Simulation summary

When Y2CdS4 thiospinel (+0.5% (001) biaxial strain) is calculated with PET-OMAD-S (machine-learned potential), the E(ε) − E(0) is 0.259 meV per atom and the mean in-plane normal stress in the tension-positive convention is 0.349 GPa. When W2IrPt (Pmm2) (+2% [010] uniaxial strain) is calculated with MACE-MPA-0 (machine-learned potential), the E(ε) − E(0) is 8.638 meV per atom and the axial stress under uniaxial loading (tensile positive) is 8.937 GPa. When MoWO6 (Amm2) (-0.8% (001) biaxial strain) is calculated with GGA-PBE, the E(ε) − E(0) is 1.552 meV per atom and the mean in-plane normal stress in the tension-positive convention is -2.149 GPa. When Mn3Pt (P-4m2) (-2.25% biaxial strain parallel to (001), zero out-of-plane strain) is calculated with SevenNet-0 (machine-learned potential) (remark: doubtful), the E(ε) − E(0) is 23.06 meV per atom and the mean in-plane normal stress in the tension-positive convention is -13.84 GPa. We ran PET-OMat-S (machine-learned potential) on GeSi3O8 (Immm) (shear strain of +6.75% between the [010] and [100] directions) and found that its E(ε) − E(0) is 25.94 meV per atom and its shear stress τ is 14.55 GPa. When Fe2Pt2PdNi3 (Pmm2) (uniaxially strained by -4.5% along [001], zero transverse strain) is calculated with PET-OMat-S (machine-learned potential), the E(ε) − E(0) is 13.92 meV per atom and the axial stress under uniaxial loading (tensile positive) is -9.308 GPa. When Rb2FBr (P4/mbm) (uniaxially strained by +1% along [100], zero transverse strain) is calculated with GGA-PBE, the E(ε) − E(0) is 0.260 meV per atom and the axial stress under uniaxial loading (tensile positive) is 0.245 GPa. When Na3Cl2I (P-3m1) (+1.6% (0001) biaxial strain) is calculated with PET-MAD-S 1.6 (machine-learned potential), the E(ε) − E(0) is 1.592 meV per atom and the mean in-plane normal stress in the tension-positive convention is 0.613 GPa. When TaNbAsP (Pmm2) (-1.6% [010] uniaxial strain) is calculated with GGA-PBEsol, the E(ε) − E(0) is 2.881 meV per atom and the axial stress under uniaxial loading (tensile positive) is -3.427 GPa. We ran GGA-PBEsol on MgCdCu4Si2Se8 (Pm) (+2% biaxial strain in the (001) plane) and found that its E(ε) − E(0) is 5.823 meV per atom and its mean in-plane normal stress in the tension-positive convention is 2.167 GPa. When Co5Pd3 (C2/m) (uniaxially strained by -4.5% along [010], zero transverse strain) is calculated with MEAM (force field), the E(ε) − E(0) is 33.52 meV per atom and the axial stress under uniaxial loading (tensile positive) is -20.26 GPa. We ran PET-OMat-S (machine-learned potential) on Na2Bi2S3Se (Imm2) (-3.6% [010] uniaxial strain) and found that its E(ε) − E(0) is 12.75 meV per atom and its axial stress under uniaxial loading (tensile positive) is -4.850 GPa.